| Formula | Symmetry | Functional | Result |
|---|---|---|---|
| Sr6AgAu5 | Cmmm | r2SCAN | worst-axis ρ0λ 12.6 ×10⁻¹⁶ Ω m² |
| Ni3Pd4 | C2/m | r2SCAN | worst-axis ρ0λ 10.2 ×10⁻¹⁶ Ω m²; current spin polarization 45 % |
| Bi7Sb3 | R3m | r²SCAN+rVV10 | worst-axis ρ0λ 115 ×10⁻¹⁶ Ω m² |
| Ce2UOs3 | R-3m | r2SCAN | worst-axis ρ0λ 21.7 ×10⁻¹⁶ Ω m² |
| La3Cu3Ga2 | Cmcm | r2SCAN | worst-axis ρ0λ 22.8 ×10⁻¹⁶ Ω m² |
| V11Pt | Immm | r2SCAN | worst-axis ρ0λ 9.07 ×10⁻¹⁶ Ω m² |
| Ag6BiCl12 | R-3 | r²SCAN+rVV10 | worst-axis ρ0λ 114 ×10⁻¹⁶ Ω m²; current spin polarization -56 % |
| BaCd11 | I4_1/amd | r2SCAN | worst-axis ρ0λ 36.1 ×10⁻¹⁶ Ω m² |
| Ca3CuZn8 | R3m | r2SCAN | worst-axis ρ0λ 15.2 ×10⁻¹⁶ Ω m² |
| EuIr3Ge7 | R-3c | r2SCAN | worst-axis ρ0λ 82.1 ×10⁻¹⁶ Ω m² |
| Li3Pu3SnS8 | R-3m | r2SCAN | worst-axis ρ0λ 709 ×10⁻¹⁶ Ω m²; current spin polarization 23 % |
| ScPt2ZnGa2 | P-3m1 | r2SCAN | worst-axis ρ0λ 11.4 ×10⁻¹⁶ Ω m² |
| Sc4RhPd2 | R-3m | r2SCAN | worst-axis ρ0λ 21.6 ×10⁻¹⁶ Ω m² |
| PaPd6In | P4/mmm | r2SCAN | worst-axis ρ0λ 98.3 ×10⁻¹⁶ Ω m² |
| Mg7Zn2Al2 | C2/m | r2SCAN | worst-axis ρ0λ 15.0 ×10⁻¹⁶ Ω m² |
| Ba2Pd6CuGe | C2/m | r2SCAN | worst-axis ρ0λ 31.8 ×10⁻¹⁶ Ω m² |